Li2TlYBr6 (R3) was studied in r²SCAN + SOC, where its SOC-induced valence-band spin splitting equals 17 meV and its conduction-band spin splitting equals 280 meV. Within r²SCAN + SOC, rhombohedral NaAg2YBr6 (R3, rhombohedral) is found to have a SOC-induced valence-band spin splitting of 9 meV, a k-linear spin-splitting coefficient of the valence band of 0.06 eV Å and a conduction-band spin splitting of 0.00 meV. Within r²SCAN + SOC, ZnIn2F4 (I4/mmm) is found to have a SOC-induced valence-band spin splitting of 0.00 meV, a k-linear spin-splitting coefficient of the valence band of 0.00 eV Å, a conduction-band spin splitting of 0.00 meV and a spin-splitting strength α in the conduction band of 0.00 eV Å. monoclinic SrAsO3 (Cm, monoclinic) was studied in r²SCAN + SOC, where its SOC-induced valence-band spin splitting equals 1 meV and its conduction-band spin splitting equals 33 meV. Within r²SCAN + SOC, triclinic C10H6N2O4S (P-1, triclinic) is found to have a SOC-induced valence-band spin splitting of 0.00 meV, a k-linear spin-splitting coefficient of the valence band of 0.00 eV Å, a conduction-band spin splitting of 0.00 meV and a spin-splitting strength α in the conduction band of 0.00 eV Å. tetragonal In2MoO6 (P4_2/mnm, tetragonal) was studied in r²SCAN + SOC, where its SOC-induced valence-band spin splitting equals 0.00 meV, its k-linear spin-splitting coefficient of the valence band equals 0.00 eV Å, its conduction-band spin splitting equals 0.00 meV and its spin-splitting strength α in the conduction band equals 0.00 eV Å. orthorhombic BaLaAuTe2S (Cmcm, orthorhombic) was studied in r²SCAN + SOC, where its SOC-induced valence-band spin splitting equals 0.00 meV, its k-linear spin-splitting coefficient of the valence band equals 0.00 eV Å, its conduction-band spin splitting equals 0.00 meV and its spin-splitting strength α in the conduction band equals 0.00 eV Å. Within r²SCAN + SOC, rhombohedral Sr4N2HBr (R-3m, rhombohedral) is found to have a SOC-induced valence-band spin splitting of 0.00 meV, a k-linear spin-splitting coefficient of the valence band of 0.00 eV Å, a conduction-band spin splitting of 0.00 meV and a spin-splitting strength α in the conduction band of 0.00 eV Å. Within r²SCAN + SOC, tetragonal silver tetrafluoroaurate (AgAuF4) (I4/mcm, tetragonal) is found to have a SOC-induced valence-band spin splitting of 0.00 meV, a k-linear spin-splitting coefficient of the valence band of 0.00 eV Å, a conduction-band spin splitting of 0.00 meV and a spin-splitting strength α in the conduction band of 0.00 eV Å. Within r²SCAN + SOC, orthorhombic BSF (Amm2, orthorhombic) is found to have a SOC-induced valence-band spin splitting of 0.00 meV and a conduction-band spin splitting of 0.00 meV. Within r²SCAN + SOC, Kurrol's salt (sodium metaphosphate) (P2_1/c, monoclinic) is found to have a SOC-induced valence-band spin splitting of 0.00 meV, a k-linear spin-splitting coefficient of the valence band of 0.00 eV Å, a conduction-band spin splitting of 0.00 meV and a spin-splitting strength α in the conduction band of 0.00 eV Å. Within r²SCAN + SOC, rhombohedral RbAuF6 (R-3, rhombohedral) is found to have a SOC-induced valence-band spin splitting of 0.00 meV, a k-linear spin-splitting coefficient of the valence band of 0.00 eV Å, a conduction-band spin splitting of 0.00 meV and a spin-splitting strength α in the conduction band of 0.00 eV Å. monoclinic K2CaMgBr6 (P2_1/c, monoclinic) was studied in r²SCAN + SOC, where its SOC-induced valence-band spin splitting equals 0.00 meV, its k-linear spin-splitting coefficient of the valence band equals 0.00 eV Å, its conduction-band spin splitting equals 0.00 meV and its spin-splitting strength α in the conduction band equals 0.00 eV Å. rhombohedral Na2TlBiCl6 (R3, rhombohedral) was studied in r²SCAN + SOC, where its SOC-induced valence-band spin splitting equals 0.00 meV, its k-linear spin-splitting coefficient of the valence band equals 0.09 eV Å, its conduction-band spin splitting equals 110 meV and its spin-splitting strength α in the conduction band equals 0.45 eV Å. orthorhombic AgSCl5 (Imma, orthorhombic) was studied in r²SCAN + SOC, where its SOC-induced valence-band spin splitting equals 0.00 meV, its k-linear spin-splitting coefficient of the valence band equals 0.00 eV Å, its conduction-band spin splitting equals 0.00 meV and its spin-splitting strength α in the conduction band equals 0.00 eV Å. orthorhombic PtOF2 (Pca2_1, orthorhombic) was studied in r²SCAN + SOC, where its SOC-induced valence-band spin splitting equals 57 meV, its k-linear spin-splitting coefficient of the valence band equals 0.28 eV Å, its conduction-band spin splitting equals 7 meV and its spin-splitting strength α in the conduction band equals 0.13 eV Å.